{"compound": "oxygen on a monolayer of Re on Os on Pt(111) at +2% strain", "method": "PET-MAD (a learned potential)", "Ead of O at 1/4 ML coverage [eV]": -4.85, "energy of adsorption of additional oxygen from 1/4 up to 1/2 monolayer coverage [eV]": -4.67, "adsorption energy E_ads of the O added between 1/2 and 1 ML [eV]": -4.02, "surface-normal vibrational wavenumber of O at 1/4 ML [1/cm]": 507}
{"compound": "substitutional antimony impurity at the a-Ti0.50(Si,Ge)0.50-on-Si0.5Ge0.5 contact (sample 4, atomic plane 5, Si site 1, first shell of 1 Ge and 3 Si)", "method": "PET-MAD (a learned potential, unrelaxed)", "segregation energy relative to the bulk [eV]": 0.0449}
{"compound": "indium substituted for silicon at site 1 (next to 2 Ge and 2 Si) in atomic plane 4 of wide sample 7 of an amorphous Ti0.50(Si,Ge)0.50 contact on Si0.5Ge0.5", "method": "r²SCAN (VASP, relaxed)", "segregation energy relative to the bulk [eV]": -0.315, "ΔΦBn [eV]": 0.267, "dopant-induced volume change ΔV [Å3]": 8.04}
{"compound": "ruthenium (0001) surface with adsorbed O atoms", "method": "the mean of r²SCAN and BEEF-vdW", "Ead of O at 1/4 ML coverage [eV]": -2.86, "energy of adsorption of additional oxygen from 1/4 up to 1/2 monolayer coverage [eV]": -2.26, "adsorption energy E_ads of the O added between 1/2 and 1 ML [eV]": -1.68, "work-function change Δφ at 1/4 monolayer [eV]": 0.25, "surface-normal vibrational wavenumber of O at 1/4 ML [1/cm]": 481, "surface–subsurface layer swap energy with adsorbed O [eV/atom]": 0.00}
{"compound": "Σ27(115) boundary of Rh co-doped with H (interstitial site 2) and P (small-volume substitutional site)", "method": "r2SCAN meta-GGA", "ΔE_seg per defect [eV]": -0.447, "grain-boundary free volume [Å]": 1.09}
{"compound": "substitutional gallium impurity at the a-Ti0.33(Si,Ge)0.67-on-Si0.5Ge0.5 contact (sample 3, atomic plane 3, Si site 1, first shell of 1 Ge and 3 Si)", "method": "r²SCAN (VASP, unrelaxed, k points: 6)", "segregation energy relative to the bulk [eV]": 0.204, "ΔΦBn [eV]": 0.612}
{"compound": "Ga impurity occupying Ge site 7 in the amorphous Ti0.50Ge0.50 contact film on Ge (sample 1, neighbouring atoms: 7 Ti and 1 Ge)", "method": "r²SCAN (VASP, relaxed)", "segregation energy relative to the bulk [eV]": 0.345, "ΔΦBn [eV]": 0.0186, "dopant-induced volume change ΔV [Å3]": 2.03}
{"compound": "molybdenum (110) surface with adsorbed O atoms", "method": "HSE06 (VASP, free layers: 2, layers: 4)", "Ead of O at 1/4 ML coverage [eV]": -4.46, "energy of adsorption of additional oxygen from 1/4 up to 1/2 monolayer coverage [eV]": -4.01, "adsorption energy E_ads of the O added between 1/2 and 1 ML [eV]": -3.40, "work-function change Δφ at 1/4 monolayer [eV]": -0.09}